Simulation summary

With r2SCAN, we obtain for Tl₂Cd₂TeO₆ (C2/m, no. 12) a linear pressure coefficient of E_g of -26.7 meV/GPa, a computed bandgap volume deformation potential α_V of 1.90 eV and a hydrostatic bulk modulus of 71.1 GPa.
Calculations on C₁₄H₂₁NO (P2₁, no. 4) with r²SCAN+rVV10 yield a linear pressure coefficient of E_g of -22.1 meV/GPa, a computed bandgap volume deformation potential α_V of 0.26 eV, a computed dE_g^dir/d ln V of 0.33 eV and a hydrostatic bulk modulus of 11.8 GPa.
With r²SCAN+U+rVV10, we obtain for InSnVF₆ (P1, no. 1) a linear pressure coefficient of E_g of -45.5 meV/GPa, a computed bandgap volume deformation potential α_V of 1.01 eV, a computed dE_g^dir/d ln V of 0.90 eV, a logarithmic derivative of the magnetic moment with respect to volume of 0.00 and a hydrostatic bulk modulus of 22.2 GPa.
With r2SCAN, we obtain for CuZrF₆ (P1̄, no. 2) a linear pressure coefficient of E_g of -33.3 meV/GPa, a computed bandgap volume deformation potential α_V of 0.32 eV, a computed dE_g^dir/d ln V of 0.35 eV, a logarithmic derivative of the magnetic moment with respect to volume of -0.02 and a hydrostatic bulk modulus of 9.5 GPa.
Calculations on C₁₁H₁₁NO₂ (P2₁, no. 4) with r²SCAN+rVV10 yield a linear pressure coefficient of E_g of -105 meV/GPa, a computed bandgap volume deformation potential α_V of 1.37 eV, a computed dE_g^dir/d ln V of 1.48 eV and a hydrostatic bulk modulus of 13.0 GPa.
Calculations on C₁₂H₂₀N₂O₂ (C2/c, no. 15) with r²SCAN+rVV10 yield a linear pressure coefficient of E_g of -30.2 meV/GPa, a computed bandgap volume deformation potential α_V of 0.34 eV, a computed dE_g^dir/d ln V of 0.02 eV, a logarithmic derivative of the magnetic moment with respect to volume of -0.01 and a hydrostatic bulk modulus of 11.1 GPa.
With r²SCAN+rVV10, we obtain for Cd(SeH)Br (C2/m, no. 12) a linear pressure coefficient of E_g of -153 meV/GPa, a computed bandgap volume deformation potential α_V of 1.49 eV, a computed dE_g^dir/d ln V of 0.34 eV and a hydrostatic bulk modulus of 9.8 GPa.
With r²SCAN+rVV10, we obtain for InNb₄Te₄Se₄ (R3m, no. 160) a linear pressure coefficient of E_g of -21.2 meV/GPa, a computed bandgap volume deformation potential α_V of 1.20 eV, a computed dE_g^dir/d ln V of -0.01 eV, a logarithmic derivative of the magnetic moment with respect to volume of 1.83 and a hydrostatic bulk modulus of 56.6 GPa.
Calculations on Ba₃Er₂O₅Cl₂ (I4/mmm, no. 139) with r2SCAN (remark: 4f levels left out) yield a linear pressure coefficient of E_g of -19.5 meV/GPa, a computed bandgap volume deformation potential α_V of 1.38 eV, a computed dE_g^dir/d ln V of 1.34 eV and a hydrostatic bulk modulus of 70.6 GPa.
With r²SCAN+rVV10, we obtain for ZrNI (R3̄m, no. 166) a linear pressure coefficient of E_g of -11.8 meV/GPa, a computed bandgap volume deformation potential α_V of 0.48 eV, a computed dE_g^dir/d ln V of 0.05 eV and a hydrostatic bulk modulus of 41.0 GPa.
With r2SCAN, we obtain for Sr₃CaSn₄O₁₂ (Pm, no. 6) a linear pressure coefficient of E_g of 65.1 meV/GPa, a computed bandgap volume deformation potential α_V of -10.6 eV, a computed dE_g^dir/d ln V of -10.7 eV and a hydrostatic bulk modulus of 163 GPa.
Calculations on Sr₂AuScO₆ (Fm3̄m, no. 225) with r2SCAN yield a linear pressure coefficient of E_g of 23.8 meV/GPa, a computed bandgap volume deformation potential α_V of -3.76 eV, a computed dE_g^dir/d ln V of -3.76 eV and a hydrostatic bulk modulus of 158 GPa.
With r²SCAN+rVV10, we obtain for Cd₃ZnTe₄ (I4̄2m, no. 121) a linear pressure coefficient of E_g of 79.1 meV/GPa, a computed bandgap volume deformation potential α_V of -3.56 eV, a computed dE_g^dir/d ln V of -3.56 eV and a hydrostatic bulk modulus of 44.9 GPa.
Calculations on Ca2Sn3O8 (P63mc) with r2SCAN yield a linear pressure coefficient of E_g of 48.0 meV/GPa, a computed bandgap volume deformation potential α_V of -5.18 eV, a computed dE_g^dir/d ln V of -5.35 eV and a hydrostatic bulk modulus of 108 GPa.
With r²SCAN+U, we obtain for Sr₂FeO₃Cl (P4/nmm, no. 129) a linear pressure coefficient of E_g of -2.5 meV/GPa, a computed bandgap volume deformation potential α_V of 0.17 eV, a computed dE_g^dir/d ln V of -0.01 eV, a logarithmic derivative of the magnetic moment with respect to volume of 0.06 and a hydrostatic bulk modulus of 68.3 GPa.
Calculations on Nb₂Ru₃Sn₂ (R3m, no. 160) with r2SCAN yield a linear pressure coefficient of E_g of -3.1 meV/GPa, a computed bandgap volume deformation potential α_V of 0.63 eV, a computed dE_g^dir/d ln V of 0.74 eV and a hydrostatic bulk modulus of 204 GPa.
Calculations on CsN₃O₄ (Pca2₁, no. 29) with r2SCAN yield a linear pressure coefficient of E_g of -30.1 meV/GPa, a computed bandgap volume deformation potential α_V of 0.42 eV, a computed dE_g^dir/d ln V of 0.40 eV and a hydrostatic bulk modulus of 14.0 GPa.
With r2SCAN, we obtain for half-Heusler TmPtSb (remark: 4f levels left out) a linear pressure coefficient of E_g of 70.9 meV/GPa, a computed bandgap volume deformation potential α_V of -8.10 eV, a computed dE_g^dir/d ln V of -8.10 eV and a hydrostatic bulk modulus of 114 GPa.
With r2SCAN, we obtain for KZrSnF₇ (Pmna, no. 53) a linear pressure coefficient of E_g of -97.5 meV/GPa, a computed bandgap volume deformation potential α_V of 4.18 eV, a computed dE_g^dir/d ln V of 4.07 eV and a hydrostatic bulk modulus of 42.9 GPa.
With r²SCAN+rVV10, we obtain for SiF₄ (I4̄3m, no. 217) a linear pressure coefficient of E_g of 12.5 meV/GPa, a computed bandgap volume deformation potential α_V of -0.15 eV, a computed dE_g^dir/d ln V of -2.11 eV and a hydrostatic bulk modulus of 12.2 GPa.
Calculations on MgIn2Se4 (P-42m) with r²SCAN+rVV10 yield a linear pressure coefficient of E_g of 48.7 meV/GPa, a computed bandgap volume deformation potential α_V of -1.78 eV, a computed dE_g^dir/d ln V of -1.78 eV and a hydrostatic bulk modulus of 36.6 GPa.
Calculations on Bi₃SbO₇ (C222₁, no. 20) with r2SCAN yield a linear pressure coefficient of E_g of 24.0 meV/GPa, a computed bandgap volume deformation potential α_V of -3.04 eV and a hydrostatic bulk modulus of 127 GPa.
Calculations on C20H16MnN6O10 (P-1) with r²SCAN+rVV10 yield a linear pressure coefficient of E_g of -131 meV/GPa, a computed bandgap volume deformation potential α_V of 2.10 eV, a computed dE_g^dir/d ln V of 2.19 eV, a logarithmic derivative of the magnetic moment with respect to volume of 0.00 and a hydrostatic bulk modulus of 16.1 GPa.
With r²SCAN+U, we obtain for FeAuO₄ (I4₁md, no. 109) a linear pressure coefficient of E_g of 15.2 meV/GPa, a computed bandgap volume deformation potential α_V of -3.08 eV, a computed dE_g^dir/d ln V of -3.69 eV, a logarithmic derivative of the magnetic moment with respect to volume of 0.14 and a hydrostatic bulk modulus of 203 GPa.
With r2SCAN, we obtain for Sr₃Al₂N₄ (C2/c, no. 15) a linear pressure coefficient of E_g of 0.9 meV/GPa, a computed bandgap volume deformation potential α_V of -0.09 eV, a computed dE_g^dir/d ln V of -0.26 eV and a hydrostatic bulk modulus of 101 GPa.
Calculations on Ca3BiP (Pnma) with r²SCAN+rVV10 yield a linear pressure coefficient of E_g of 56.5 meV/GPa, a computed bandgap volume deformation potential α_V of -2.34 eV, a computed dE_g^dir/d ln V of -2.34 eV and a hydrostatic bulk modulus of 41.3 GPa.
Calculations on Dy(NO3)3 (P21/c) with r²SCAN+rVV10 (remark: 4f levels left out) yield a linear pressure coefficient of E_g of 0.0 meV/GPa, a computed bandgap volume deformation potential α_V of 0.00 eV, a computed dE_g^dir/d ln V of 0.00 eV and a hydrostatic bulk modulus of 26.1 GPa.
With r2SCAN, we obtain for Na₃RuO₄ (C2/m, no. 12) a linear pressure coefficient of E_g of -15.3 meV/GPa, a computed bandgap volume deformation potential α_V of 1.15 eV, a computed dE_g^dir/d ln V of 1.07 eV, a logarithmic derivative of the magnetic moment with respect to volume of 0.04 and a hydrostatic bulk modulus of 75.1 GPa.
With r²SCAN+rVV10, we obtain for CaNTe (P2₁/c, no. 14) a linear pressure coefficient of E_g of -134 meV/GPa, a computed bandgap volume deformation potential α_V of 2.98 eV, a computed dE_g^dir/d ln V of 2.92 eV and a hydrostatic bulk modulus of 22.2 GPa.
Calculations on TaIrCuGa (F4̄3m, no. 216) with r2SCAN yield a linear pressure coefficient of E_g of 4.7 meV/GPa, a computed bandgap volume deformation potential α_V of -1.05 eV, a computed dE_g^dir/d ln V of -1.30 eV and a hydrostatic bulk modulus of 225 GPa.
With r²SCAN+rVV10, we obtain for trigonal FeGa₂S₄ a linear pressure coefficient of E_g of -9.0 meV/GPa, a computed bandgap volume deformation potential α_V of 0.36 eV, a computed dE_g^dir/d ln V of 0.11 eV, a logarithmic derivative of the magnetic moment with respect to volume of 0.05 and a hydrostatic bulk modulus of 39.5 GPa.
Calculations on Bi₄Al₇CrO₁₈ (P2, no. 3) with r²SCAN+U yield a linear pressure coefficient of E_g of -41.1 meV/GPa, a computed bandgap volume deformation potential α_V of 4.88 eV, a computed dE_g^dir/d ln V of 4.84 eV, a logarithmic derivative of the magnetic moment with respect to volume of 0.08 and a hydrostatic bulk modulus of 119 GPa.